| formula | space group | case | functional | remark | work function [eV] |
|---|---|---|---|---|---|
| HfSHBr | - | In atom occupying a Hf lattice site (In_Hf) in a sheet, 1 in 9 | PBEsol | doubtful | 6.39 |
| Ag8Sn3 | C2/m | (100) surface, 9.1 Å film | optB88-vdW | - | 4.46 |